LaNi₅Sb₃ (space group Pnma) by r2SCAN → wavenumber of the softest optical phonon 30 cm⁻¹, maximum phonon frequency ω_max at the Gamma point (no NAC) 263 cm⁻¹, vibrational frequency of lanthanum moving in phase with its own copies 113 cm⁻¹
IIn₂LiTe₃ (space group Cm) by r²SCAN+rVV10 → wavenumber of the softest optical phonon 25 cm⁻¹, ω_max(Γ) with LO–TO splitting 338 cm⁻¹
w-boron nitride by r²SCAN+D4 → wavenumber of the softest optical phonon 488 cm⁻¹, ω_max(Γ) with LO–TO splitting 1307 cm⁻¹, total hyperbolic bandwidth 45 cm⁻¹
As₂K₂Pd (space group Cmcm) by r²SCAN+rVV10 → wavenumber of the softest optical phonon 46 cm⁻¹, ω_max(Γ) with LO–TO splitting 291 cm⁻¹
C₂NbO₄ (space group Cm) by r²SCAN+rVV10 → wavenumber of the softest optical phonon 28 cm⁻¹, ω_max(Γ) with LO–TO splitting 1833 cm⁻¹, total hyperbolic bandwidth 874 cm⁻¹, lowest IR-active phonon frequency 28 cm⁻¹
InLiPbSe₃ (space group Cmcm) by r²SCAN+rVV10 → wavenumber of the softest optical phonon -17 cm⁻¹, ω_max(Γ) with LO–TO splitting 384 cm⁻¹
Ta2O3BrCl3 (space group C2/m) by r²SCAN+D4 → wavenumber of the softest optical phonon 30 cm⁻¹, ω_max(Γ) with LO–TO splitting 954 cm⁻¹, total hyperbolic bandwidth 651 cm⁻¹, lowest IR-active phonon frequency 39 cm⁻¹
BN₉ (space group R3) by r²SCAN+D4 → wavenumber of the softest optical phonon 60 cm⁻¹, ω_max(Γ) with LO–TO splitting 2274 cm⁻¹, total hyperbolic bandwidth 130 cm⁻¹